- Pr3CuSi2 (space group Pnma), compare: elements: RPBE (remark: 4f moments left out) highest RPBE on-site magnetic moment 0.20 μB